YAuSn2S4 (P2/m, monoclinic) / r2SCAN / ⟨d⟩ from the Au site to its 6 NNs: 2.818 Å